Calculations on P42/mnm RuO2(101) on P42/mnm GeO2(101) with r2SCAN+rVV10 yield a minimum distance across the interface d_min of 1.90 Å and an interface dipole of -1.32 eV.
Calculations on ThRh3(111) (Pm-3m) on Ca2Ge(100) (Pnma) with r2SCAN+rVV10 yield a minimum distance across the interface d_min of 2.42 Å and an interface dipole of 1.98 eV.
Calculations on Cu(111) (Fm-3m) on MoS2(0001) (R3m) with r2SCAN+rVV10 yield a minimum distance across the interface d_min of 2.38 Å and an interface dipole of 0.402 eV.
With r2SCAN+rVV10, we obtain for Nb4AlC3(0001) (P63/mmc) on AlF3(0001) (R-3c) a minimum distance across the interface d_min of 1.79 Å and an interface dipole of -2.00 eV.
Calculations on Fm-3m Al(100) on Pna21 BiInO3(100) with r2SCAN+rVV10 yield a minimum distance across the interface d_min of 1.82 Å and an interface dipole of 0.168 eV.
With r2SCAN+rVV10, we obtain for W5Si3(110) (I4/mcm) on InGaAs2(100) (P-4m2) [zincblende (110)] a minimum distance across the interface d_min of 2.44 Å and an interface dipole of 0.322 eV.
Calculations on PtGe2(110) (Pnnm) on LaInO3(001) (Pnma) with r2SCAN+rVV10 yield a minimum distance across the interface d_min of 1.85 Å and an interface dipole of 0.531 eV.
Calculations on P4/mmm TiAlN2(001) [rock salt (100)] on I-42m Cu2CdSnS4(001) with r2SCAN+rVV10 yield a minimum distance across the interface d_min of 2.24 Å and an interface dipole of -2.29 eV.
Calculations on TiGe2(001) (Fddd) on CaSe(100) (Fm-3m) with r2SCAN+rVV10 yield a minimum distance across the interface d_min of 2.70 Å and an interface dipole of 1.14 eV.
With r2SCAN+rVV10, we obtain for Nb(110) (Im-3m) on Y3Al5O12(110) (Ia-3d) a minimum distance across the interface d_min of 1.98 Å.
Calculations on Mo(100) (Im-3m) on ZnO(10-10) (P63mc) with r2SCAN+rVV10 yield a minimum distance across the interface d_min of 2.06 Å and an interface dipole of -0.605 eV.
With r2SCAN+rVV10, we obtain for ZrSiSe(001) (P4/nmm) on RuAl2(101) (Fddd) a minimum distance across the interface d_min of 2.55 Å and an interface dipole of 0.393 eV.
Calculations on P63/mmc Dy(10-10) on I-42d AgInSe2(101) with r2SCAN+rVV10 yield a minimum distance across the interface d_min of 2.75 Å and an interface dipole of -1.68 eV.
With r2SCAN+rVV10, we obtain for I4/mcm Nb5Si3(100) on P212121 ZnO2H2(101) a minimum distance across the interface d_min of 2.09 Å and an interface dipole of 0.0705 eV.
Calculations on Au(100) (Fm-3m) on ScF3(100) (Pm-3m) with r2SCAN+rVV10 yield a minimum distance across the interface d_min of 2.80 Å and an interface dipole of 0.0730 eV.
Calculations on Zr5Al3C(0001) (P63/mcm) on GaAs(111)B (F-43m), coincidence cell 2 with r2SCAN+rVV10 yield a minimum distance across the interface d_min of 1.90 Å and an interface dipole of -2.21 eV.
With r2SCAN+rVV10, we obtain for P6/mmm TaB2(0001) on F-43m VFeSb(110) a minimum distance across the interface d_min of 2.45 Å and an interface dipole of 0.902 eV.
Calculations on IrSi(101) (Pnma) on CaO(100) (Fm-3m) with r2SCAN+rVV10 yield a minimum distance across the interface d_min of 1.71 Å and an interface dipole of 3.22 eV.
Calculations on YH2(110) (Fm-3m) on ZnGa2Se4(100) (I-4) with r2SCAN+rVV10 yield a minimum distance across the interface d_min of 2.71 Å and an interface dipole of -2.94 eV.
Calculations on Hf3AlN(001) (Cmcm) on BaTiO3(110) (P4mm) with r2SCAN+rVV10 yield a minimum distance across the interface d_min of 2.11 Å and an interface dipole of 0.107 eV.
Calculations on LaSe(100) (Fm-3m) on MgGeAs2(001) (I-42d) with r2SCAN+rVV10 yield a minimum distance across the interface d_min of 2.91 Å and an interface dipole of -2.75 eV.
Calculations on Fm-3m Rh(111) on P-4m2 AlInAs2(100) [zincblende (110)], fit 4 with r2SCAN+rVV10 yield a minimum distance across the interface d_min of 2.32 Å and an interface dipole of 0.783 eV.
Calculations on TaB2(10-11) (P6/mmm) on NdRhO3(100) (Pnma) with r2SCAN+rVV10 yield a minimum distance across the interface d_min of 1.42 Å and an interface dipole of 0.145 eV.
With r2SCAN+rVV10, we obtain for Ba2PbO4(001) (I4/mmm) on Si(100) (Fd-3m) a minimum distance across the interface d_min of 1.59 Å and an interface dipole of -3.13 eV.
Calculations on Rh(110) (Fm-3m) on Mg2V2O7(001) (P-1) with r2SCAN+rVV10 yield a minimum distance across the interface d_min of 2.05 Å and an interface dipole of 0.166 eV.
Calculations on CrSb(10-11) (P63/mmc) on Ca4As2O(001) (I4/mmm) with r2SCAN+rVV10 yield a minimum distance across the interface d_min of 2.57 Å and an interface dipole of 0.458 eV.
With r2SCAN+rVV10, we obtain for P63/mmc Hf(10-11) on I-42m Cu2ZnSiTe4(001), fit 2 a minimum distance across the interface d_min of 2.66 Å and an interface dipole of -0.470 eV.
Calculations on Ru(0001) (P63/mmc) on GaAs(110) (F-43m), coincidence cell 3 with r2SCAN+rVV10 yield a minimum distance across the interface d_min of 2.37 Å and an interface dipole of 0.960 eV.
With r2SCAN+rVV10, we obtain for Fm-3m Au(111) on Pnma LaYO3(110), fit 3 a minimum distance across the interface d_min of 2.22 Å and an interface dipole of 2.47 eV.
Calculations on Ag(111) (Fm-3m) on FeSe2(001) (Pnnm), coincidence cell 3 with r2SCAN+rVV10 yield a minimum distance across the interface d_min of 2.72 Å and an interface dipole of -0.239 eV.
With r2SCAN+rVV10, we obtain for Cu(100) (Fm-3m) on Cu3NbSe4(100) (P-43m) a minimum distance across the interface d_min of 2.44 Å and an interface dipole of -0.0183 eV.
Calculations on Mo3Ga(110) (Pm-3n) on Bi12GeO20(110) (I23) with r2SCAN+rVV10 yield a minimum distance across the interface d_min of 1.80 Å and an interface dipole of -0.244 eV.